compound; symmetry; theory; result
Fe3Al2B2; P2/m; r2SCAN meta-GGA; "smallest boron–boron separation d_min 1.78 Å; Fe–B nearest-neighbor distance 2.00 Å; Al–B nearest-neighbor distance 2.26 Å"
Ti3SnCN; P-3m1; r2SCAN meta-GGA; "Ti–C nearest-neighbor distance 2.09 Å; Ti–N nearest-neighbor distance 2.09 Å; Ti–Sn nearest-neighbor distance 2.93 Å"
CsTl2VCl6; R-3; r2SCAN+U+rVV10; "V–Cl nearest-neighbor distance 2.39 Å; Tl–Cl nearest-neighbor distance 3.13 Å; Cs–Cl nearest-neighbor distance 3.34 Å"
SrMgCuGe2; I-4m2; r2SCAN meta-GGA; "smallest germanium–germanium separation d_min 2.53 Å; Cu–Ge nearest-neighbor distance 2.63 Å; Mg–Ge nearest-neighbor distance 2.63 Å; Sr–Ge nearest-neighbor distance 3.31 Å"
Ti2NiPdGe2; Pm; r2SCAN meta-GGA; "Ti–Ni nearest-neighbor distance 2.41 Å; Ni–Ge nearest-neighbor distance 2.42 Å; Ti–Pd nearest-neighbor distance 2.51 Å; Pd–Ge nearest-neighbor distance 2.53 Å"
CdS; Pm-3n; r2SCAN+rVV10; Cd–S nearest-neighbor distance 2.55 Å
Y2Ir4GeSi3; P-4m2; r2SCAN meta-GGA; "Ir–Si nearest-neighbor distance 2.35 Å; Ir–Ge nearest-neighbor distance 2.45 Å; Y–Ir nearest-neighbor distance 3.13 Å"
Cs2NaRhI6; Fm-3m; r2SCAN+rVV10; "Rh–I nearest-neighbor distance 2.69 Å; Na–I nearest-neighbor distance 3.09 Å; Cs–I nearest-neighbor distance 4.09 Å"
Ni3In2S2 shandite; -; r2SCAN meta-GGA; "Ni–S nearest-neighbor distance 2.15 Å; Ni–In nearest-neighbor distance 2.69 Å"
Sr2Ir4Ge3Sb; P-4m2; r2SCAN meta-GGA; "Ir–Ge nearest-neighbor distance 2.51 Å; Ir–Sb nearest-neighbor distance 2.57 Å; Sr–Ge nearest-neighbor distance 3.32 Å"
La10In3As3; P-62m; r2SCAN meta-GGA; "La–As nearest-neighbor distance 3.08 Å; smallest lanthanum–lanthanum separation d_min 3.08 Å; La–In nearest-neighbor distance 3.20 Å"
BaMg6Zn6; Immm; r2SCAN meta-GGA; "smallest zinc–zinc separation d_min 2.69 Å; Mg–Zn nearest-neighbor distance 2.83 Å; smallest magnesium–magnesium separation d_min 2.85 Å; Ba–Mg nearest-neighbor distance 3.36 Å"
Zr8Rh3Cu; P4/mmm; r2SCAN meta-GGA; "Zr–Rh nearest-neighbor distance 2.84 Å; Zr–Cu nearest-neighbor distance 2.88 Å"
C14H15NO2; P21; r2SCAN+rVV10; "H–N nearest-neighbor distance 1.01 Å; C–H nearest-neighbor distance 1.08 Å; smallest carbon–carbon separation d_min 1.37 Å; C–O nearest-neighbor distance 1.42 Å"
PaBr3; P-1; r2SCAN+rVV10; Pa–Br nearest-neighbor distance 2.85 Å
CoCr4Te8; P-3m1; r2SCAN meta-GGA; "Co–Te nearest-neighbor distance 2.64 Å; Cr–Te nearest-neighbor distance 2.72 Å"
BaGa2Te4; P4/nbm; r2SCAN+rVV10; "Ga–Te nearest-neighbor distance 2.63 Å; Ba–Te nearest-neighbor distance 3.58 Å"
Sc5Bi2Sb2; Cmce; r2SCAN meta-GGA; "Sc–Sb nearest-neighbor distance 2.91 Å; Sc–Bi nearest-neighbor distance 2.95 Å"
RhPdSn; Pnma; r2SCAN meta-GGA; "Rh–Sn nearest-neighbor distance 2.64 Å; Pd–Sn nearest-neighbor distance 2.73 Å"
BaSr2LaSe4; P2/m; r2SCAN+rVV10; "Sr–Se nearest-neighbor distance 3.07 Å; La–Se nearest-neighbor distance 3.08 Å; Ba–Se nearest-neighbor distance 3.20 Å"
MnP2S6; C2; r2SCAN+rVV10; "P–S nearest-neighbor distance 2.03 Å; Mn–S nearest-neighbor distance 2.38 Å"
Cr2(PO4)3; R-3c; r2SCAN+U; "P–O nearest-neighbor distance 1.52 Å; Cr–O nearest-neighbor distance 1.87 Å"
BaErAgS3; C2/m; r2SCAN meta-GGA; "Ag–S nearest-neighbor distance 2.57 Å; Er–S nearest-neighbor distance 2.73 Å; Ba–S nearest-neighbor distance 3.07 Å"
K2BiWO4(PO4); Ibca; r2SCAN meta-GGA; "P–O nearest-neighbor distance 1.54 Å; W–O nearest-neighbor distance 1.77 Å; Bi–O nearest-neighbor distance 2.36 Å; K–O nearest-neighbor distance 2.67 Å"
Na2AgScCl6; R3; r2SCAN+rVV10; "Sc–Cl nearest-neighbor distance 2.48 Å; Ag–Cl nearest-neighbor distance 2.65 Å; Na–Cl nearest-neighbor distance 2.71 Å"
Ba2Te3; I41/amd; r2SCAN+rVV10; "smallest tellurium–tellurium separation d_min 3.22 Å; Ba–Te nearest-neighbor distance 3.36 Å"
Ru2Br3Cl3; Pm; r2SCAN+rVV10; "Ru–Cl nearest-neighbor distance 2.35 Å; Ru–Br nearest-neighbor distance 2.48 Å"
Ti2O(PO4)2; P-1; r2SCAN meta-GGA; "P–O nearest-neighbor distance 1.51 Å; Ti–O nearest-neighbor distance 1.71 Å"
YMgTl; P-62m; r2SCAN meta-GGA; "Mg–Tl nearest-neighbor distance 2.91 Å; Y–Tl nearest-neighbor distance 3.22 Å"
K2NpSbTe4; P2/m; r2SCAN+rVV10; "Sb–Te nearest-neighbor distance 3.11 Å; Np–Te nearest-neighbor distance 3.16 Å; K–Te nearest-neighbor distance 3.47 Å"
Mn24Al5; I-43m; r2SCAN meta-GGA; "smallest manganese–manganese separation d_min 2.31 Å; Mn–Al nearest-neighbor distance 2.68 Å"
MgRh2IrO6; R3; r2SCAN meta-GGA; "Mg–O nearest-neighbor distance 2.00 Å; Ir–O nearest-neighbor distance 2.01 Å; Rh–O nearest-neighbor distance 2.04 Å"